Simulation summary

| Crystal | Space group | Theory | Result |
|---|---|---|---|
| ordered Mg0.75Zn0.25S | P-43m, No. 215 | Boltzmann equation in r2SCAN | fractional contribution of intermode tunnelling to κph at T = 300 K from the phonon Boltzmann equation in r2SCAN 1.53 %; lattice thermal conductivity anisotropy ratio κ_max/κ_min at 300 K (BTE, r2SCAN) 1.00; lattice thermal conductivity along the least conductive direction at 300 K (r2SCAN) 17.7 W/(m K); mean ratio of phonon line width to phonon frequency at 300 K (DFT-BTE, r2SCAN) 0.78 %; directionally averaged lattice thermal conductivity κL at 300 K from the r2SCAN phonon BTE 17.72 W/(m K) |
| ordered GeSe0.75S0.25 | P-1, No. 2 | Boltzmann equation in r2SCAN+D4 | fractional contribution of intermode tunnelling to κph at T = 300 K from the phonon Boltzmann equation in r2SCAN 3.00 %; directionally averaged lattice thermal conductivity κL at 300 K from the r2SCAN phonon BTE 3.88 W/(m K); mean relative phonon linewidth at 300 K (dispersion-corrected r2SCAN) 1.0 %; lattice contribution to the thermal conductivity along the least conducting axis at 300 K, calculated by solving the BTE with the r²SCAN functional 1.37 W/(m K); maximum-to-minimum directional phonon thermal conductivity ratio at 300 K from vdW-corrected r²SCAN 5.1 |
| Ba2GeSb4S10 | P42/mbc | Boltzmann equation in r2SCAN+rVV10 | fractional contribution of intermode tunnelling to κph at T = 300 K from the phonon Boltzmann equation in r2SCAN 39.18 %; mean ratio of phonon line width to phonon frequency at 300 K (DFT-BTE, r2SCAN) 4.77 % |
| cubic antiperovskite Ca3BiN | - | Boltzmann equation in r2SCAN | fractional contribution of intermode tunnelling to κph at T = 300 K from the phonon Boltzmann equation in r2SCAN 5.35 %; lattice thermal conductivity anisotropy ratio κ_max/κ_min at 300 K (BTE, r2SCAN) 1.00; lattice contribution to the thermal conductivity along the least conducting axis at 300 K, calculated by solving the BTE with the r²SCAN functional 5.12 W/(m K); mean ratio of phonon line width to phonon frequency at 300 K (DFT-BTE, r2SCAN) 2.07 %; directionally averaged lattice thermal conductivity κL at 300 K from the r2SCAN phonon BTE 5.12 W/(m K) |